Q: What does r2SCAN meta-GGA give for LaPtCuIn$_{2}$ (P4/nmm)?
A: The unscreened intraband plasma energy is 4.65 eV, the lowest principal unscreened plasma frequency is 3.44 eV, the lowest plasmon frequency is 11.86 eV, the −ε$_{1}$/ε$_{2}$ at 633 nm is 0.43, the absorptance averaged over the solar spectrum in the opaque limit is 38 % and the luminous transmittance of a 10 nm thick film is 36 %.

Task: estimate the r2SCAN meta-GGA result for SrLaNi2Sn4 (Amm2).
Answer: CIE 1976 lightness 72, color coordinate a* 3, b* value 1 and CIELAB chroma C* 3

Q: What does r2SCAN meta-GGA give for Hf$_{2}$CoB$_{2}$ (Cmmm)?
A: The volume is 12 Å³ per atom.

Q: What does r2SCAN+rVV10 give for Au3Bi2Sb (Cmcm)?
A: The mean atoms-in-molecules (AIM) charge on Au is -0.51 e, the mean atoms-in-molecules (AIM) charge on Bi is 0.52 e and the mean atoms-in-molecules (AIM) charge on Sb is 0.49 e.

Task: estimate the r2SCAN meta-GGA result for Ti$_{6}$C$_{2}$O$_{3}$N (C2/m).
Answer: real part of the dielectric function at 633 nm -3.8 and dielectric loss factor ε″ at 633 nm wavelength 14

Q: What does r2SCAN+rVV10 give for Ag4Cl6F (C2)?
A: The plasma frequency ω$_{p}$ is 1.95 eV, the Fermi-surface rms average of v$_{F}$ is 2.57 ×10⁵ m/s, the figure of merit ρ$_{0λ}$ is 35.9 ×10⁻¹⁶ Ω m², the minimum plasma frequency is 1.19 eV, the plasma frequency along the direction where it is highest is 2.87 eV and the product of resistivity and electron mean free path along the most favourable axis is 18.3 ×10⁻¹⁶ Ω m².

Task: estimate the r2SCAN meta-GGA result for V$_{2}$W$_{5}$ (C2/m).
Answer: minimum vanadium–tungsten bond distance d$_{min}$ 2.68 Å

Q: What does r2SCAN+U give for Rb2LiFeMo3O12 (Pnma)?
A: The electron effective mass m$_{n}$* (density of states) is 19 m_e, the CB effective density of states at 300 K is 2.1e+21 cm⁻³, the energy difference from the first conduction band to the next with the same spin is 0.00 eV, the hole mass is 8.2 m_e, the hole DOS effective mass is 7.2 m_e and the effective DOS N$_{v}$ (T = 300 K) is 4.9e+20 cm⁻³.